Simulation summary

A surface Cu atom (bonded to H and 9 Cu; level with the adsorbate-free surface's top heavy atom; one of 2 alike) beside the adsorbed product of the step OH* → O* + H* (earlier: OH is adsorbed alone) on adsorbate-free Cu(111) (surface coverage 1.14 nm⁻²) was studied in r2SCAN ΔSCF on r2SCAN+rVV10 geometries (remark: the product may have lower forms), where its E_B(Cu 2p3/2) (E_F = 0, calibrated to one experimental line) equals 932.70 eV, its Cu 2p3/2 BE shift from the substrate signal equals -0.10 eV, its Cu 2p3/2 XPS shift due to initial-state effects, measured from the substrate's own peak equals -0.11 eV and its ΔBE_final(Cu 2p3/2) vs. substrate peak equals 0.01 eV.